{"compound": "Al2Ga2P3Sb", "space_group": "Cm", "method": "DFT (PBEsol)", "bulk modulus [GPa]": 75}